First-principles data

Y3AsTe2 (P-3m1, trigonal), La_Y (next to 3 As and 3 Te), 1 of 12 replaced | DFT (r2SCAN) | density of states within about 0.4 eV of the Fermi level 0.480 states/eV per atom
Mg4Pt5Al (P4/mmm, tetragonal) | r2SCAN+SOC | density of states within about 0.4 eV of the Fermi level 0.239 states/eV per atom
Pd4Cu3Ga (I4/mmm, tetragonal) | DFT (r2SCAN) | density of states within about 0.4 eV of the Fermi level 0.261 states/eV per atom
Ru2Ni3Cu2 (R-3m, rhombohedral) | MS-B86bl | density of states within about 0.4 eV of the Fermi level 0.990 states/eV per atom | spin polarisation near the Fermi level -35.47 % | largest spin moment on one atom 0.739 μB
TaNbMoP3 (P3m1, trigonal), Te_P (next to 3 Nb and 3 Ta), 1 of 12 replaced | LAK | density of states within about 0.4 eV of the Fermi level 0.366 states/eV per atom
Ta4MoRuC2N4 (Cm, monoclinic) | vdW-DF | density of states within about 0.4 eV of the Fermi level 0.445 states/eV per atom | energy of mixing from Ta2MoCN2 and Ta2RuCN2 in the Pm structure 14.07 meV/atom
SrAuSbSe3 (P2_1/m, monoclinic), La_Sr, 1 of 4 replaced | hybrid DFT (HSE06) | density of states within about 0.4 eV of the Fermi level 0.105 states/eV per atom
Sc4ZnN3 (P63/mmc) | hybrid DFT (HSE06) | density of states within about 0.4 eV of the Fermi level 0.270 states/eV per atom